orthorhombic Ni2La7S2 [Imm2]; r²SCAN; mean Bader basin volume (La) 27.5 Å³; mean Bader basin volume (Ni) 26.4 Å³; mean Bader basin volume (S) 28.1 Å³
CrCoIr6 [P-6m2]; r²SCAN; mean Bader basin volume (Cr) 8.7 Å³; mean Bader basin volume (Co) 9.2 Å³; mean Bader basin volume (Ir) 15.2 Å³
tetragonal CrPtO4 [I41md]; r²SCAN; mean Bader basin volume (Pt) 11.9 Å³; mean Bader basin volume (Cr) 7.0 Å³; mean Bader basin volume (O) 10.5 Å³
trigonal Sc2LaS3 [P-3m1]; r²SCAN; mean Bader basin volume (La) 22.6 Å³; mean Bader basin volume (Sc) 10.9 Å³; mean Bader basin volume (S) 25.4 Å³
orthorhombic Co5Nb [Cmmm]; r²SCAN; mean Bader basin volume (Nb) 12.5 Å³; mean Bader basin volume (Co) 11.5 Å³
MgCoAl5 [P4/mmm]; r²SCAN; mean Bader basin volume (Mg) 5.6 Å³; mean Bader basin volume (Co) 31.0 Å³; mean Bader basin volume (Al) 14.9 Å³
HoMo3B7 [Pnma]; r²SCAN; mean Bader basin volume (Ho) 13.8 Å³; mean Bader basin volume (Mo) 12.6 Å³; mean Bader basin volume (B) 8.2 Å³
LaIn2 [P6/mmm]; r²SCAN; mean Bader basin volume (La) 25.7 Å³; mean Bader basin volume (In) 29.6 Å³
tetragonal BeCdBr4 [P-42c]; r²SCAN+rVV10; mean Bader basin volume (Cd) 20.9 Å³; mean Bader basin volume (Be) 2.1 Å³; mean Bader basin volume (Br) 38.2 Å³
ScOI [C2/m]; r²SCAN+rVV10; mean Bader basin volume (Sc) 9.6 Å³; mean Bader basin volume (O) 12.8 Å³; mean Bader basin volume (I) 44.4 Å³
Sr2Ti2O5 [C2/m]; r²SCAN+U; mean Bader basin volume (Sr) 16.5 Å³; mean Bader basin volume (Ti) 10.9 Å³; mean Bader basin volume (O) 13.5 Å³
trigonal ordered Zr1.5Ti0.5CSe [P3m1]; r²SCAN; mean Bader basin volume (Zr) 12.9 Å³; mean Bader basin volume (Ti) 9.6 Å³; mean Bader basin volume (C) 15.2 Å³; mean Bader basin volume (Se) 23.6 Å³
orthorhombic RhY4Se3 [Cmmm]; r²SCAN; mean Bader basin volume (Y) 16.0 Å³; mean Bader basin volume (Rh) 33.3 Å³; mean Bader basin volume (Se) 32.4 Å³
trigonal W2YCsO8 [P-3m1]; r²SCAN; mean Bader basin volume (Cs) 36.6 Å³; mean Bader basin volume (Y) 12.7 Å³; mean Bader basin volume (W) 12.3 Å³; mean Bader basin volume (O) 20.1 Å³
La4Ir2Au5 [P2/m]; r²SCAN; mean Bader basin volume (La) 21.2 Å³; mean Bader basin volume (Ir) 23.7 Å³; mean Bader basin volume (Au) 27.4 Å³
Fe3Al [R-3m]; r²SCAN; mean Bader basin volume (Fe) 13.2 Å³; mean Bader basin volume (Al) 9.5 Å³
Ba2Ga2Sn3 [C2/m]; r²SCAN; mean Bader basin volume (Ba) 29.4 Å³; mean Bader basin volume (Ga) 24.7 Å³; mean Bader basin volume (Sn) 36.6 Å³
rhombohedral InCeTe2 [R-3m]; r²SCAN+rVV10; mean Bader basin volume (Ce) 23.2 Å³; mean Bader basin volume (In) 30.5 Å³; mean Bader basin volume (Te) 44.8 Å³
orthorhombic OsErB2 [Pnma]; r²SCAN; mean Bader basin volume (Er) 13.3 Å³; mean Bader basin volume (Os) 18.0 Å³; mean Bader basin volume (B) 8.7 Å³
tetragonal Ni6GeS2 [I4mm]; r²SCAN; mean Bader basin volume (Ni) 10.5 Å³; mean Bader basin volume (Ge) 12.4 Å³; mean Bader basin volume (S) 17.5 Å³
tetragonal Ga7AgCa2 [P-4m2]; r²SCAN; mean Bader basin volume (Ca) 14.8 Å³; mean Bader basin volume (Ag) 22.3 Å³; mean Bader basin volume (Ga) 20.9 Å³
BaSi2O5 [C2/c]; r²SCAN; mean Bader basin volume (Ba) 25.5 Å³; mean Bader basin volume (Si) 2.8 Å³; mean Bader basin volume (O) 17.9 Å³
hexagonal Ga3CuLa3Ge2 [P-62m]; r²SCAN; mean Bader basin volume (La) 22.9 Å³; mean Bader basin volume (Cu) 17.1 Å³; mean Bader basin volume (Ga) 21.3 Å³; mean Bader basin volume (Ge) 26.8 Å³
trigonal Ga2Cu2MgSr [P-3m1]; r²SCAN; mean Bader basin volume (Sr) 20.6 Å³; mean Bader basin volume (Mg) 5.8 Å³; mean Bader basin volume (Cu) 21.1 Å³; mean Bader basin volume (Ga) 24.2 Å³
orthorhombic K2S3 [Cmc21]; r²SCAN+rVV10; mean Bader basin volume (K) 21.0 Å³; mean Bader basin volume (S) 29.9 Å³
rhombohedral Zn3Ni4Nb [R-3m]; r²SCAN; mean Bader basin volume (Nb) 12.9 Å³; mean Bader basin volume (Ni) 12.6 Å³; mean Bader basin volume (Zn) 11.7 Å³
tetragonal Pr9Sb5O5 [P4/n]; r²SCAN+rVV10; mean Bader basin volume (Pr) 21.3 Å³; mean Bader basin volume (Sb) 45.2 Å³; mean Bader basin volume (O) 14.4 Å³
monoclinic C11H11BrO2S [Cc]; r²SCAN+rVV10; mean Bader basin volume (C) 10.1 Å³; mean Bader basin volume (H) 6.4 Å³; mean Bader basin volume (O) 16.5 Å³; mean Bader basin volume (S) 16.0 Å³; mean Bader basin volume (Br) 35.7 Å³
SrCoIn4 [Cmcm]; r²SCAN; mean Bader basin volume (Sr) 19.8 Å³; mean Bader basin volume (Co) 17.4 Å³; mean Bader basin volume (In) 26.7 Å³
Cu4AgZn2 [Immm]; r²SCAN; mean Bader basin volume (Cu) 12.0 Å³; mean Bader basin volume (Ag) 17.8 Å³; mean Bader basin volume (Zn) 13.3 Å³
PbFCl-type PbIF; r²SCAN+rVV10; mean Bader basin volume (Pb) 22.4 Å³; mean Bader basin volume (I) 43.1 Å³; mean Bader basin volume (F) 13.4 Å³
triclinic C16H14Cl2Mo2N6O5 [P-1]; r²SCAN+rVV10; mean Bader basin volume (Mo) 9.7 Å³; mean Bader basin volume (C) 10.6 Å³; mean Bader basin volume (O) 18.1 Å³; mean Bader basin volume (N) 12.4 Å³; mean Bader basin volume (H) 5.7 Å³; mean Bader basin volume (Cl) 32.1 Å³